First-principles data

Li3NbSeTe3 [R3m] / DFT-HSE06 / formation enthalpy -0.89 eV atom⁻¹
RbAg3Cl6 [Cmmm] / DFT-r2SCAN / formation enthalpy -0.90 eV atom⁻¹
BaSrNiVO6 [F-43m] / DFT-PBEsol / formation enthalpy -2.29 eV atom⁻¹
C2H8CdI2N4O2 [P21/c] / SevenNet-l3i5+D3(BJ) (machine-learned potential) / formation enthalpy -0.62 eV atom⁻¹
SrCaCoMoO6 [P4/n] / DFT-r2SCAN / formation enthalpy -2.53 eV atom⁻¹
In2CuAu3Sn3 [P3m1] / DFT (LDA) (remark: doubtful: it includes the strain energy of another functional's geometry) / formation enthalpy -0.16 eV atom⁻¹
Ni2AuSn [Amm2] / vdW-DF-cx (remark: doubtful: it includes the strain energy of another functional's geometry) / formation enthalpy 0.03 eV atom⁻¹
Mg2NiCu3 [R-3m] / optB88-vdW / formation enthalpy -0.18 eV atom⁻¹
Pb3Cu2SSe4 [R3m] / PET-OMat-S (machine-learned potential) / formation enthalpy -0.27 eV atom⁻¹
CuZnAs [P63mc] / vdW-DF-cx (remark: doubtful: it includes the strain energy of another functional's geometry) / formation enthalpy 0.01 eV atom⁻¹
MoZrN2 [P-6m2] / MACE-MPA-0 (machine-learned potential) (remark: doubtful: it relaxed to a cell whose proportions differ from the given one's by over 8%) / formation enthalpy -0.87 eV atom⁻¹
Fr2KAlCl6 [Fm-3m] / DFT-r2SCAN / formation enthalpy -2.11 eV atom⁻¹
MnCoPd2Cu8 [I4mm] / DFT-HSE06 (remark: doubtful: it includes the strain energy of another functional's geometry) / formation enthalpy -0.10 eV atom⁻¹
Ti2Co2In [P4/mbm] / DFT-r2SCAN / formation enthalpy -0.27 eV atom⁻¹
Cu6Fe2ZrS8 [P-4m2] / MACE-MPA-0 (machine-learned potential) (remark: not the ground state) / formation enthalpy -0.47 eV atom⁻¹
BaLaFeO4 [I4mm] / DFT-PBEsol (remark: doubtful) / formation enthalpy -2.58 eV atom⁻¹